DFT results

| compound | symmetry | theory | result |
|---|---|---|---|
| La2Ge3Si | #25 | DFT-r2SCAN | Ge 4p electron count per atom (filled states) 2.7; centroid of the occupied Ge 4p PDOS (EF = 0) -3.31 eV; Si 3p electron count per atom (filled states) 2.7; centroid of the occupied Si 3p PDOS (EF = 0) -3.55 eV |
| BaRu2B2 | #139 | DFT-r2SCAN | Ba 5p electron count per atom (filled states) 6.0; centroid of the occupied Ba 5p PDOS (EF = 0) -13.78 eV; Ru 4d electron count per atom (filled states) 7.4; centroid of the occupied Ru 4d PDOS (EF = 0) -2.70 eV; B 2p electron count per atom (filled states) 2.4; centroid of the occupied B 2p PDOS (EF = 0) -3.36 eV |
| HfAu3Al | #221 | DFT-r2SCAN | Hf 5d electron count per atom (filled states) 3.1; centroid of the occupied Hf 5d PDOS (EF = 0) -3.05 eV; Au 5d electron count per atom (filled states) 9.6; centroid of the occupied Au 5d PDOS (EF = 0) -5.16 eV; Al 3p electron count per atom (filled states) 2.7; centroid of the occupied Al 3p PDOS (EF = 0) -3.92 eV |
| AcFeSbO6 | P-31c | r2SCAN+U | Sb 5s electron count per atom (filled states) 0.7; occupied Sb 5s band center relative to the valence band maximum -7.99 eV; Sb 5p electron count per atom (filled states) 1.0; occupied Sb 5p band center relative to the valence band maximum -4.78 eV; O 2p electron count per atom (filled states) 4.9; occupied O 2p band center relative to the valence band maximum -2.78 eV |
| Fe3Sb(PO4)4 | #6 | r2SCAN+U | Fe 3d electron count per atom (filled states) 5.8; centroid of the occupied Fe 3d PDOS (EF = 0) -6.50 eV; Sb 5s electron count per atom (filled states) 1.4; centroid of the occupied Sb 5s PDOS (EF = 0) -7.87 eV; Sb 5p electron count per atom (filled states) 1.2; centroid of the occupied Sb 5p PDOS (EF = 0) -7.61 eV |
| Ba3CeAl2O8 | #164 | DFT-r2SCAN | Al 3p electron count per atom (filled states) 0.8; occupied Al 3p band center relative to the valence band maximum -2.81 eV; O 2p electron count per atom (filled states) 5.1; occupied O 2p band center relative to the valence band maximum -1.94 eV |
| KZnInSe3 | #11 | r2SCAN+rVV10 | In 5p electron count per atom (filled states) 1.6; Se 4p electron count per atom (filled states) 4.9; occupied Se 4p band center relative to the valence band maximum -1.84 eV |
| Ce6PuCoTl2 | Fm-3m | DFT-r2SCAN | Pu 5f electron count per atom (filled states) 6.0; centroid of the occupied Pu 5f PDOS (EF = 0) -0.74 eV; Co 3d electron count per atom (filled states) 7.9; centroid of the occupied Co 3d PDOS (EF = 0) -2.08 eV; Tl 6s electron count per atom (filled states) 1.4; centroid of the occupied Tl 6s PDOS (EF = 0) -6.23 eV |
| Hg2GeSiP4 | #82 | DFT-r2SCAN | Hg 5d electron count per atom (filled states) 9.9; occupied Hg 5d band center relative to the valence band maximum -7.18 eV; Ge 4s electron count per atom (filled states) 1.3; occupied Ge 4s band center relative to the valence band maximum -10.12 eV; Ge 4p electron count per atom (filled states) 2.4; Si 3p electron count per atom (filled states) 2.4 |
| Ta6NiRu5 | Immm | DFT-r2SCAN | Ta 5d electron count per atom (filled states) 3.8; centroid of the occupied Ta 5d PDOS (EF = 0) -3.23 eV; Ni 3d electron count per atom (filled states) 8.8; centroid of the occupied Ni 3d PDOS (EF = 0) -2.25 eV; Ru 4d electron count per atom (filled states) 7.3; centroid of the occupied Ru 4d PDOS (EF = 0) -3.36 eV |
| Sn2Nb2O7 | #12 | DFT-r2SCAN | Sn 5s electron count per atom (filled states) 1.6; occupied Sn 5s band center relative to the valence band maximum -4.28 eV; Sn 5p electron count per atom (filled states) 1.1; occupied Sn 5p band center relative to the valence band maximum -4.15 eV; Nb 4d electron count per atom (filled states) 2.6; occupied Nb 4d band center relative to the valence band maximum -5.27 eV |
| C21H12Cl2N2O3 | #2 | r2SCAN+rVV10 | N 2p electron count per atom (filled states) 3.1; occupied N 2p band center relative to the valence band maximum -4.85 eV; Cl 3p electron count per atom (filled states) 5.1; occupied Cl 3p band center relative to the valence band maximum -3.20 eV |
| Mg5Pd6Pt | #71 | DFT-r2SCAN | Pd 4d electron count per atom (filled states) 9.6; centroid of the occupied Pd 4d PDOS (EF = 0) -2.97 eV; Pt 5d electron count per atom (filled states) 9.3; centroid of the occupied Pt 5d PDOS (EF = 0) -2.62 eV |
| NaBiIn4S8 | #160 | r2SCAN+rVV10 | S 3p electron count per atom (filled states) 4.7; occupied S 3p band center relative to the valence band maximum -2.35 eV |
| BaAu2Si | #122 | DFT-r2SCAN | Ba 5p electron count per atom (filled states) 6.0; centroid of the occupied Ba 5p PDOS (EF = 0) -14.29 eV; Au 5d electron count per atom (filled states) 9.7; centroid of the occupied Au 5d PDOS (EF = 0) -4.93 eV; Si 3p electron count per atom (filled states) 3.6; centroid of the occupied Si 3p PDOS (EF = 0) -2.73 eV |
| Y3HfP4 | Cmmm | DFT-r2SCAN | Y 4d electron count per atom (filled states) 2.0; Hf 5d electron count per atom (filled states) 2.8; P 3p electron count per atom (filled states) 3.9; centroid of the occupied P 3p PDOS (EF = 0) -3.22 eV |
| Ti6O2N | Pnnm | DFT-r2SCAN | Ti 3d electron count per atom (filled states) 2.8; centroid of the occupied Ti 3d PDOS (EF = 0) -1.74 eV; O 2p electron count per atom (filled states) 4.9; centroid of the occupied O 2p PDOS (EF = 0) -7.31 eV; N 2p electron count per atom (filled states) 4.2; centroid of the occupied N 2p PDOS (EF = 0) -5.21 eV |
| C11H8N2 | #9 | r2SCAN+rVV10 | C 2p electron count per atom (filled states) 2.7; occupied C 2p band center relative to the valence band maximum -5.04 eV; H 1s electron count per atom (filled states) 0.7; occupied H 1s band center relative to the valence band maximum -6.35 eV; N 2p electron count per atom (filled states) 3.6; occupied N 2p band center relative to the valence band maximum -5.07 eV |
| Sr4Fe3InO12 | #229 | r2SCAN+U | O 2p electron count per atom (filled states) 5.1; centroid of the occupied O 2p PDOS (EF = 0) -2.40 eV |
| LiSbAt4 | #12 | r2SCAN+rVV10 | Sb 5s electron count per atom (filled states) 2.0; occupied Sb 5s band center relative to the valence band maximum -8.54 eV; Sb 5p electron count per atom (filled states) 2.6; occupied Sb 5p band center relative to the valence band maximum -3.55 eV; At 6p electron count per atom (filled states) 5.3; occupied At 6p band center relative to the valence band maximum -1.71 eV |
| BaPdP | #14 | r2SCAN+rVV10 | Ba 5p electron count per atom (filled states) 6.0; occupied Ba 5p band center relative to the valence band maximum -13.89 eV; Pd 4d electron count per atom (filled states) 9.3; occupied Pd 4d band center relative to the valence band maximum -3.69 eV; P 3p electron count per atom (filled states) 4.3; occupied P 3p band center relative to the valence band maximum -3.02 eV |
| Ga3Ge | I4/mmm | DFT-r2SCAN | Ga 4s electron count per atom (filled states) 1.3; centroid of the occupied Ga 4s PDOS (EF = 0) -5.27 eV; Ga 4p electron count per atom (filled states) 1.8; centroid of the occupied Ga 4p PDOS (EF = 0) -4.57 eV; Ge 4s electron count per atom (filled states) 1.5; centroid of the occupied Ge 4s PDOS (EF = 0) -7.56 eV |
| Na2Mg2BiAs | #99 | r2SCAN+rVV10 | As 4p electron count per atom (filled states) 4.9; occupied As 4p band center relative to the valence band maximum -2.06 eV |
| Nb6AlTe | #200 | DFT-r2SCAN | Nb 4d electron count per atom (filled states) 4.4; centroid of the occupied Nb 4d PDOS (EF = 0) -1.77 eV; Al 3p electron count per atom (filled states) 2.3; centroid of the occupied Al 3p PDOS (EF = 0) -2.29 eV; Te 5s electron count per atom (filled states) 1.5; centroid of the occupied Te 5s PDOS (EF = 0) -13.29 eV |
| Zr5In2Si2 | Cmce | DFT-r2SCAN | Si 3p electron count per atom (filled states) 2.9; centroid of the occupied Si 3p PDOS (EF = 0) -3.11 eV |
| Ag2InAl2 | #127 | DFT-r2SCAN | Al 3p electron count per atom (filled states) 2.3; centroid of the occupied Al 3p PDOS (EF = 0) -3.88 eV |
| C3H5N5 | #14 | r2SCAN+rVV10 | C 2p electron count per atom (filled states) 2.6; occupied C 2p band center relative to the valence band maximum -5.83 eV; H 1s electron count per atom (filled states) 0.7; occupied H 1s band center relative to the valence band maximum -6.20 eV; N 2p electron count per atom (filled states) 3.3; occupied N 2p band center relative to the valence band maximum -4.80 eV |
| TmScO2Se | #11 | DFT-r2SCAN | Tm 5d electron count per atom (filled states) 1.4; occupied Tm 5d band center relative to the valence band maximum -3.71 eV; Sc 3d electron count per atom (filled states) 1.3; occupied Sc 3d band center relative to the valence band maximum -3.63 eV; O 2p electron count per atom (filled states) 4.9; occupied O 2p band center relative to the valence band maximum -3.73 eV |
| solongoite Ca2[B3O4(OH)4]Cl | - | DFT-r2SCAN | Cl 3p electron count per atom (filled states) 5.7; occupied Cl 3p band center relative to the valence band maximum -0.96 eV |
| Cs2Sb2B2O7 | #164 | DFT-r2SCAN | B 2p electron count per atom (filled states) 1.0; occupied B 2p band center relative to the valence band maximum -5.22 eV; O 2p electron count per atom (filled states) 5.0; occupied O 2p band center relative to the valence band maximum -2.51 eV |
| LaY2Te4 | #63 | r2SCAN+rVV10 | Te 5p electron count per atom (filled states) 4.6; centroid of the occupied Te 5p PDOS (EF = 0) -3.91 eV |
| ScNi9Ge2 | #123 | DFT-r2SCAN | Ge 4p electron count per atom (filled states) 3.1; centroid of the occupied Ge 4p PDOS (EF = 0) -4.97 eV |